Calculated properties

AlNbO4 (No. 115) | LAK | mean atomic volume: 10.2 Å³ per atom
B2NSb (No. 160) | PBE (remark: doubtful: it includes the strain energy of another functional's geometry) | ΔH_f: 0.79 eV/atom